First-principles data

Formula & Symmetry & Functional & Calculated band gap E$_{g}$ [eV] \\
\hline
rhombohedral Nb$_{2}$Co$_{3}$Cu & No. 166 & DFT-r2SCAN & 0.00 \\
tetragonal K$_{2}$MgGeTe$_{4}$ & No. 121 & DFT-HSE06 & 1.44 \\